Simulation summary

[DFT-PBEsol] Sc2AsSe (P63/mmc): density = 5.08 g/cm3, energy above the convex hull of competing phases = -12 meV per atom, DOS(E_F) = 0.52 per eV per atom
[DFT-r2SCAN] Zn3CaO4 (Pm-3m): density = 5.79 g/cm3, energy above the convex hull of competing phases = 174 meV per atom, cohesive energy of the solid = 4.09 eV/atom
[DFT-r2SCAN] K2Zr(BO3)2 (R-3m): density = 3.37 g/cm3, energy above the convex hull of competing phases = -33 meV per atom, cohesive energy of the solid = 6.19 eV/atom
[DFT-r2SCAN] In4AgCa (Cmcm): density = 6.79 g/cm3, energy above the convex hull of competing phases = 16 meV per atom, cohesive energy of the solid = 2.74 eV/atom, DOS(E_F) = 0.29 per eV per atom
[r2SCAN+rVV10] Ga2ZnTi (P4/mmm): density = 7.14 g/cm3, energy above the convex hull of competing phases = -8 meV per atom, cohesive energy of the solid = 3.60 eV/atom, DOS(E_F) = 0.26 per eV per atom
[DFT-r2SCAN] Ta3PrO9 (P21/m): density = 8.13 g/cm3, energy above the convex hull of competing phases = -8 meV per atom
[r2SCAN+U] V2P3O10 (P21/m): density = 3.37 g/cm3, energy above the convex hull of competing phases = 17 meV per atom
[r2SCAN+rVV10] Bi2MnHf4 (I4/mcm): density = 12.44 g/cm3, energy above the convex hull of competing phases = -84 meV per atom, cohesive energy of the solid = 5.37 eV/atom, DOS(E_F) = 0.50 per eV per atom